DFT results

At the DFT (r2SCAN) level, KLaRu2O6 (space group #121) ((001) in-plane biaxial strain of +0.75%) shows an electronic DOS in a window of about ±0.2 eV centered on the Fermi energy of 0.280 states/eV per atom, a spin polarization around the Fermi energy of -92.28 %, a largest atomic spin magnetic moment of 1.401 Bohr magnetons, a strain energy E_s of 1.326 meV/atom and a mean biaxial stress (tension positive) of 2.458 GPa.